compound, case, method, remark, "activation energy for defect diffusion (charge +2, 100–400 °C) [eV]", "lg(D0 / cm² s⁻¹), charge state +2, Arrhenius fit over 100–400 °C"
O vacancy in low-density a-InGaZnO₄ (density 5.24 g/cm³), "simulation cell of 168 atoms, sample ID 7", HSE06 (relaxed in HSE06) + transition-state theory with r²SCAN prefactors, a learned potential made the glass; not checked against measurements; corrected for the glass's own relaxation; a lower path may be missing, 1.41, -0.2